Nb₈Ti₇ZrSb₈O₄₈ in P1, #1, (111̄) slab; DFT-r2SCAN; surface energy σ 0.76 J/m^2
Ni3GaSn2 in P6/mmm, (20-21) surface, no spin; DFT-r2SCAN; surface energy σ 1.22 J/m^2
double perovskite YBa₂SbO₆, (311) slab; DFT-r2SCAN (remark: may be polar); surface energy σ 1.50 J/m^2
Tb₂Cs₃Br₉ in R3̄c, #167, (123̄2) slab; r²SCAN+rVV10 (remark: perhaps lowered by a distortion); surface energy σ 0.20 J/m^2
CaGe₄O₉ in P321, #150, (101̄0) slab; DFT-r2SCAN (remark: perhaps lowered by a distortion); surface energy σ 1.00 J/m^2
Nb₁₃Ti₃ in Amm2, #38, (010) slab; DFT-r2SCAN; surface energy σ 2.14 J/m^2
IrHf₅Sb₂ in I4/mcm, #140, (310) slab; DFT-r2SCAN; surface energy σ 1.50 J/m^2
RhIn₇Cu₈Se₈S₈ in C2, #5, (101̄) slab; DFT-r2SCAN; surface energy σ 0.47 J/m^2
V₅Si₄ in Pnma, #62, (001) slab; DFT-r2SCAN; surface energy σ 2.21 J/m^2
Ir₂CrV in P4/mmm, #123, (221) slab; DFT-r2SCAN; surface energy σ 2.74 J/m^2
SnBe₂SiAs₄ in I4̄, #82, (102) slab; r²SCAN+rVV10; surface energy σ 1.07 J/m^2
KZnPO4 in P21, (100) surface; DFT-r2SCAN; surface energy σ 0.45 J/m^2